- coesite (silica), v$_{O}$[0] (site 3 of 5), 24-atom cell, O-rich growth conditions: SevenNet-l3i5 (machine-learned potential) defect formation enthalpy ΔH$_{f}$ 6.50 eV
- ZrSSe in P3m1, neutral S-on-Se antisite (site 2 of 3), 36-atom cell, from the pure elements: MACE-MPA-0 (machine-learned potential) (remark: doubtful: it includes the strain energy of another functional's geometry) defect formation enthalpy ΔH$_{f}$ -0.29 eV